Calculated properties

[DFT (r2SCAN)] ZrPd4Au4 in I4/mmm, (110) surface: r2SCAN E_ads(H2S, molecular) = -0.46 eV